At the r2SCAN+U+rVV10 level, Mg2Mn2AsCl5 (space group P-3m1) shows a theoretical band gap Eg of 0.27 eV. At the GW (G0W0 from r2SCAN) level, Ba3Si2B6O16 (space group P-1) (start: r²SCAN) shows a theoretical band gap Eg of 8.67 eV. According to hybrid DFT (HSE06), Ag2PtCl6 (space group R-3) has a theoretical band gap Eg of 2.72 eV. According to hybrid DFT (HSE06), ordered In0.5Al0.5N (space group Pna21) has a theoretical band gap Eg of 2.78 eV. Experiment gives In0.5Al0.5N (alloy, wurtzite, P63mc) an optical gap of 2.56 eV (film, sputtered on sapphire, degenerate n-type 10^20-10^21 cm-3, Burstein-Moss shifted). According to DFT (r2SCAN), lutetium cobalt boride (LuCo4B4) (space group P42/nmc) has a theoretical band gap Eg of 0.00 eV. According to DFT (PBE), Cs13Au4Bi3 (space group R3) has a theoretical band gap Eg of 0.50 eV. According to hybrid DFT (HSE06), thallium magnesium tin selenide (Tl2MgSnSe4) (space group I-42m) has a theoretical band gap Eg of 1.07 eV. According to hybrid DFT (HSE06), cesium lutetium sulfide (CsLuS2) (space group R-3m) has a theoretical band gap Eg of 3.01 eV. According to r2SCAN+rVV10, Tl3AgSe2 (space group P21/c) has a theoretical band gap Eg of 0.43 eV. According to DFT (r2SCAN), strontium silver oxide (SrAg2O4) (space group Cmmm) has a theoretical band gap Eg of 0.86 eV. According to DFT (r2SCAN), CsAlF4 (cesium tetrafluoroaluminate) (space group C2/c) has a theoretical band gap Eg of 7.47 eV. According to DFT (r2SCAN), sulvanite-type copper tantalum selenide (space group P-43m) has a theoretical band gap Eg of 1.78 eV. As measured, it has a band gap of 2.35 eV (sulvanite). At the r2SCAN+U level, LaVO3 (lanthanum vanadite) (space group Imma) shows a theoretical band gap Eg of 1.28 eV. Experiment gives LaVO3 (perovskite, Pnma) an optical gap of 1.0 eV (approximate value). At the DD-r2SCANH with spin-orbit coupling level, CsBePO4 (space group F-43m) shows a theoretical band gap Eg of 9.61 eV. At the hybrid DFT (HSE06) level, LiTl2O2F3 (space group R-3m) shows a theoretical band gap Eg of 1.80 eV. According to DFT (r2SCAN), the Ti-Nb-Al compound TiNbAl2 (space group P4/mmm) has a theoretical band gap Eg of 0.00 eV.